Simulation summary

With r²SCAN, we obtain for α-silver orthovanadate a directionally averaged hole effective mass (harmonic mean) of 1.261 m₀.

With r²SCAN, we obtain for cubic perovskite NaGeI₃ a directionally averaged hole effective mass (harmonic mean) of 0.032 m₀.

Calculations on SnGe₇Te₈ (space group Cm) with r2SCAN+rVV10 yield a directionally averaged hole effective mass (harmonic mean) of 0.377 m₀.

With GGA-PBEsol, we obtain for BaSrZrPbO6 (space group F-43m) (remark: doubtful) a directionally averaged hole effective mass (harmonic mean) of 1.243 m₀.

With GGA-PBE, we obtain for WMoO₆ (space group Amm2) (+1.6% biaxial strain parallel to (001)) (remark: doubtful) a directionally averaged hole effective mass (harmonic mean) of 1.689 m₀.

Calculations on WSnO₅ (space group Pm) with DFT-LDA (remark: doubtful) yield a directionally averaged hole effective mass (harmonic mean) of 2.148 m₀.

Calculations on hexagonal sodium carbonate with r²SCAN (remark: doubtful) yield a directionally averaged hole effective mass (harmonic mean) of 2.108 m₀.

Calculations on CaS (space group Fm-3m) (on the lattice of CaSe) with GGA-PBE yield a directionally averaged hole effective mass (harmonic mean) of 0.547 m₀.

With r²SCAN, we obtain for SnSi₅C₆ (space group P3m1) a directionally averaged hole effective mass (harmonic mean) of 0.603 m₀.

Calculations on Ca₂NF (calcium nitride fluoride) (space group P-3m1) with GLLB-SC (remark: doubtful) yield a directionally averaged hole effective mass (harmonic mean) of 1.767 m₀.

Calculations on Mg2SnSiAs4 (space group I-4) with GGA-PBEsol yield a directionally averaged hole effective mass (harmonic mean) of 0.219 m₀.

Calculations on Zn₄MgO₅ (space group R3m) (under an applied pressure of 20 GPa) with r²SCAN yield a directionally averaged hole effective mass (harmonic mean) of 0.776 m₀.

Calculations on TaBa₂ScO₆ (space group Pmmm) (constrained to the ScPb₂TaO₆ lattice) with GGA-PBEsol (remark: doubtful) yield a directionally averaged hole effective mass (harmonic mean) of 0.700 m₀.

Calculations on Mo₃WSe₄Te₄ (space group Imm2) with rVV10 yield a directionally averaged hole effective mass (harmonic mean) of 1.405 m₀.

Calculations on Al₃B₅N₈ (space group Pmm2) (under an applied pressure of 0.5 GPa) with GLLB-SC (remark: doubtful) yield a directionally averaged hole effective mass (harmonic mean) of 1.133 m₀.

Calculations on GeSiO₄ (space group P2) (-1.5% uniaxial deformation along [001]) with mBJ (remark: doubtful) yield a directionally averaged hole effective mass (harmonic mean) of 5.464 m₀.